Calculations on amorphous B55Si45 oxide with r2SCAN+rVV10 (remark: a learned potential made the glass; the cells have voids) yield a harmonic heat capacity (500 K) of 1.08 J/(g K) and a harmonic heat capacity (600 K) of 1.17 J/(g K).
Calculations on indium-germanium-selenium glass (13 at.% In, 22 at.% Ge and 65 at.% Se) with r2SCAN+rVV10 (remark: a learned potential made the glass) yield a harmonic heat capacity (100 K) of 0.210 J/(g K), a harmonic heat capacity (150 K) of 0.251 J/(g K), a harmonic heat capacity (200 K) of 0.271 J/(g K), a harmonic heat capacity (250 K) of 0.281 J/(g K), a harmonic heat capacity (300 K) of 0.288 J/(g K) and a harmonic heat capacity (400 K) of 0.294 J/(g K).